Calculated properties

Crystal, Symmetry, Case, Method, Result
InScBa₃N₄, P2₁/m, -, r²SCAN+rVV10, density 5.18 g/cm³; energy above competing phases 89 meV/atom; cohesive energy 4.60 eV/atom; states at Fermi level 0.17 per eV per atom
Mn₄CaC₄, I4/m, (100) surface, r2SCAN meta-GGA, surface energy 1.56 J/m2
AlRu₃Sb₄, P2/m, -, r²SCAN+rVV10, density 8.83 g/cm³; energy above competing phases 30 meV/atom; cohesive energy 4.74 eV/atom; states at Fermi level 0.21 per eV per atom
ScCoCu₂O₅, Cmce, -, r²SCAN+U, magnetic moment 0.00 μB/atom